Calculated properties

WC run on MgZrPd₂ in P6₃/mmc finished: formation energy from the elements = -0.65 eV per atom
DFT-r2SCAN run on In₂Al₄PSb₅ in P3m1 finished: formation energy from the elements = -0.23 eV per atom